Calculated properties

Task: estimate the PBEsol, with HSE06's band energies result for SnSe2 (R-3m) (carriers: electrons) (remark: not converged).
Answer: electron mobility along the c axis of a tetragonal, trigonal or hexagonal crystal 110 cm² V⁻¹ s⁻¹

Task: estimate the PBEsol, with HSE06's band energies result for berndtite (S₂Sn) (P-3m1) (carriers: electrons) (remark: not converged).
Answer: electron mobility along the c axis of a tetragonal, trigonal or hexagonal crystal 76 cm² V⁻¹ s⁻¹